## amorphous InGaZnO4, H atom (neighbours Ga at 1.55 Å (which has 2 O); nearest O at 1.77 and 2.83 Å) at an O vacancy holding one H (charge 0; as H on metal; the missing O was bonded to 1 In, 1 Ga and 1 Zn; nearest metals Ga at 1.6 Å, In at 1.8 Å, Ga at 2.6 Å, Ga at 3.5 Å and Ga at 3.6 Å)
r2SCAN meta-GGA results
remark: a learned potential made the glass; the structure isn't a minimum in HSE06; this form is never the stable one in HSE06
atomic s spin population ρs in the PAW sphere: 0.070 electrons